Task: estimate the HSE06 ΔSCF on r2SCAN+rVV10 geometries result for a C atom (in C9H23HfN2O; bonded to 3 H and N; 3.9 Å above the adsorbate-free surface's top heavy atom) of the adsorbed product of the step O-Hf(NEtMe)3* + iPrOH → O-Hf(NEtMe)2(OiPr)* + HNEtMe (earlier: Hf(NEtMe)4 binds at O-H and loses NEtMe as HNEtMe) on (101) surface of α-cristobalite SiO2 with a single-silanol density of 4.9 nm⁻² (coverage 0.61 per nm²) (remark: not checked against measurements; the product may have lower forms).
Answer: C 1s core-level shift relative to C bonded to 3 H and one N in gas-phase Hf(NEtMe)4 -0.13 eV